Task: estimate the DFT (PBEsol) result for AgCu4 [I4/m] (remark: without LO-TO splitting).
Answer: top optical phonon 220 cm⁻¹

Task: estimate the PET-OMat-S (machine-learned potential) result for orthorhombic Sc₂ZrSe₄ [Cmmm].
Answer: volume 22.7 Å³ per atom